DFT results

a shorted capacitor of polar (Pca21) Hf0.5Zr0.5O2 (001) between W(110) electrodes, 8 cation planes thick, ordered alloy, bcc W strained to fit the film, abrupt single-domain model, polarization counted from cubic fluorite, with 1/2 O added and 1/2 H added for each outermost cation at its top interface, polarized away from the top interface | TASK on r²SCAN+rVV10 geometries (remark: the same calculation in HSE06 missed its lab check) | electron barrier (interface that the polarization points away from) 2.05 eV | electron barrier (interface that the polarization points toward) 2.25 eV | hole barrier (interface that the polarization points away from) 3.29 eV | hole barrier (interface that the polarization points toward) 3.09 eV
P4mm BaTiO3(001) ferroelectric capacitor with RuO2-terminated SrRuO3(001) top and bottom electrodes in short circuit, thickness 13 cation planes, terminated by BaO, SrRuO3 in the cubic perovskite structure strained to match the ferroelectric, abrupt junctions, single-domain state | spin-polarized r²SCAN+rVV10 on geometries relaxed without spin (remark: the same calculation in HSE06 missed its lab check; sensitive to spin) | electron barrier (interface that the polarization points away from) 0.87 eV | electron barrier (interface that the polarization points toward) 0.36 eV | hole barrier (interface that the polarization points away from) 1.32 eV | hole barrier (interface that the polarization points toward) 1.84 eV
polar tetragonal (P4mm) PbTiO3(001) slab between the (001) faces of two short-circuited platinum electrodes, 17 cation planes thick, ending in PbO, fcc Pt strained to fit the film, single domain, with Ba in place of all the outermost cations at its top interface, polarized toward the top interface | TASK on r²SCAN+rVV10 geometries (remark: the same calculation in HSE06 missed its lab check; carriers spilled into the film in r2SCAN+rVV10, so barriers and fields reflect a pinned band edge, not the interface) | electron barrier (interface that the polarization points away from) 1.43 eV | electron barrier (interface that the polarization points toward) 0.00 eV | hole barrier (interface that the polarization points away from) 1.07 eV | hole barrier (interface that the polarization points toward) 2.50 eV
short-circuited Ru(0001)/Hf0.5Zr0.5O2(111)/Ru(0001) capacitor with a polar Pca2_1 film, 6 cation planes thick, ordered alloy, hcp Ru strained to fit the film, abrupt single-domain model, polarization counted from cubic fluorite, with Al in place of all the outermost cations and 1/2 O removed for each outermost cation at its top interface, polarized toward the top interface | RPBE on r²SCAN+rVV10 geometries (remark: the same calculation in HSE06 missed its lab check) | electron barrier (interface that the polarization points away from) 1.61 eV | electron barrier (interface that the polarization points toward) 1.64 eV | hole barrier (interface that the polarization points away from) 2.55 eV | hole barrier (interface that the polarization points toward) 2.52 eV